AuSn2Sr [P21/m] was studied in r2SCAN meta-GGA, where its states at the Fermi level per eV per atom of its element (Sr 4d) equals 0.26, its states at the Fermi level per eV per atom of its element (Au 5d) equals 0.087, its states at the Fermi level per eV per atom of its element (Sn 5s) equals 0.054 and its states at the Fermi level per eV per atom of its element (Sn 5p) equals 0.32.

Al3Ga2Zn3 [Immm] was studied in r2SCAN meta-GGA, where its absorption of a small sphere in water (400 to 700 nm) equals 3.2 μm²/μm³ and its absorption of a small sphere in water (700 to 1350 nm) equals 1.2 μm²/μm³.

Ruddlesden-Popper Sr2SnO4 [I4/mmm] was studied in r2SCAN meta-GGA, where its electron density of states mass equals 0.37 m_e, its effective density of conduction states at 300 K equals 5.6e+18 per cm³, its distance to the next conduction band equals 1.75 eV, its hole mass equals 1.6 m_e, its hole density of states mass equals 3.3 m_e and its effective density of valence states at 300 K equals 1.5e+20 per cm³.

O6Pd3Sc [Cmmm] was studied in r2SCAN meta-GGA, where its formation energy equals -1.33 eV/atom.

Al2GaTa [I4/mmm] was studied in r2SCAN meta-GGA, where its plasma frequency equals 2.22 eV, its rms Fermi velocity equals 4.62 ×10⁵ m/s, its resistivity times mean free path equals 57.6 ×10⁻¹⁶ Ω m², its lowest plasma frequency equals 1.93 eV, its highest plasma frequency equals 2.36 eV and its resistivity times mean free path along best axis equals 55.6 ×10⁻¹⁶ Ω m².

Br3Cs4N2 [C2/c] was studied in r2SCAN+rVV10, where its formation energy equals -1.40 eV/atom.

Within r2SCAN meta-GGA, infinite-layer SrCuO2 [P4/mmm] is found to have a largest spin moment within a sphere of 0.46 μB.

Within r2SCAN meta-GGA, BGeLa2Pt6 [I4mm] is found to have a bulk modulus of 153 GPa.

Within HSE06 hybrid DFT, CaCl6KTl [P-31c] is found to have a calculated band gap of 3.88 eV.

Br6GaPuRb2 [P21/c] was studied in r2SCAN+U, where its quadrupole coupling size (Ga) equals 2.00 MHz and its highest NQR line (Ga) equals 1.13 MHz.

Within r2SCAN+U, Ba2CoO8P2 [P21/c] is found to have a Neel temperature of 3.5 K, a mean field temperature of 5.4 K, a Curie Weiss temperature of -5.7 K, a magnon bandwidth of 0.95 meV, a fastest magnon speed of 0.55 km/s and a slowest magnon speed of 0.37 km/s.

ErLi3Sc2Se6 [C2/m] was studied in r2SCAN meta-GGA, where its electron mass (along b) equals 0.50 m_e, its electron mass (at 7° from a) equals 0.54 m_e and its electron mass (at 7° from the normal to the ab plane) equals 0.79 m_e.